Simulation summary

Compound; Case; Functional; Remark; F(film)–Ru(electrode) contacts per unit interface area [per nm²]; d_min(F_film–Ru_electrode) [Å]; Average contact length d_avg from fluorine in the film to ruthenium in the electrode [Å]; O(film)–Ru(electrode) contacts per unit interface area [per nm²]; d_min(O_film–Ru_electrode) [Å]; Average contact length d_avg from oxygen in the film to ruthenium in the electrode [Å]
polar Pca2_1 ZrO2(111) slab between the (0001) faces of two ruthenium electrodes shorted together; 6 cation planes thick, hcp Ru strained to fit the film, abrupt single-domain model, polarization counted from cubic fluorite, with 1/2 F added for each outermost cation at its top interface, polarized toward the top interface, at the interface that the polarization points toward; r2SCAN+rVV10; "not checked against measurements; the film became distorted at an interface; the film reconstructed here"; 4.4; 2.07; 2.11; 6.6; 2.10; 2.22